orthorhombic Y3SbAs2 (Immm) by r2SCAN (remark: doubtful: it includes the strain energy of another functional's geometry) → energy of mixing ΔE_mix (reference states: YSb and YAs, both in space group Fm-3m) 31.16 meV/atom